Computed values

[r2SCAN] Rh7Ga in Fm-3m: L* (CIELAB colour) = 91, a* = 0.00, color parameter b* = 6, CIELAB chroma = 6
[r2SCAN] NbPtCuZn in F-43m: L* (CIELAB colour) = 79, a* = -2, color parameter b* = 8, CIELAB chroma = 9
[r2SCAN] Al3Ga5Ba2 in No. 72: L* (CIELAB colour) = 82, a* = -1, color parameter b* = -3, CIELAB chroma = 3
[r2SCAN+rVV10] ScYSr2Se4 in No. 10: L* (CIELAB colour) = 34, a* = 22, color parameter b* = -7, CIELAB chroma = 23
[r2SCAN] Mg2Y2Ge3 in No. 12: L* (CIELAB colour) = 73, a* = 3, color parameter b* = 3, CIELAB chroma = 4
[r2SCAN] BaMg3Ag2 in C2/m: L* (CIELAB colour) = 88, a* = 3, color parameter b* = 2, CIELAB chroma = 4
[r2SCAN] Al6ScY in No. 187: L* (CIELAB colour) = 81, a* = 1, color parameter b* = -2, CIELAB chroma = 2
[r2SCAN] InAuY2 in No. 38: L* (CIELAB colour) = 78, a* = -2, color parameter b* = 16, CIELAB chroma = 16
[r2SCAN] Al7InSr2 in No. 115: L* (CIELAB colour) = 82, a* = 1, color parameter b* = -4, CIELAB chroma = 5
[r2SCAN] Al2Cs2GeSi in No. 99: L* (CIELAB colour) = 69, a* = -1, color parameter b* = -9, CIELAB chroma = 9
[r2SCAN] Cu4HfY in No. 123: L* (CIELAB colour) = 76, a* = 2, color parameter b* = 5, CIELAB chroma = 5
[r2SCAN] SnZn3Ba2Ge4 in No. 115: L* (CIELAB colour) = 79, a* = 1, color parameter b* = -2, CIELAB chroma = 2
[r2SCAN+rVV10] ScYSb2 in No. 166: L* (CIELAB colour) = 71, a* = 1, color parameter b* = 1, CIELAB chroma = 1
[r2SCAN] Cu4Ni2Sr3P6 in No. 71: L* (CIELAB colour) = 68, a* = 10, color parameter b* = 11, CIELAB chroma = 15
[r2SCAN] SnAu9Ag2 in No. 123: L* (CIELAB colour) = 85, a* = 2, color parameter b* = 9, CIELAB chroma = 10
[r2SCAN] Ru4SrP3 in No. 123: L* (CIELAB colour) = 72, a* = 5, color parameter b* = -1, CIELAB chroma = 5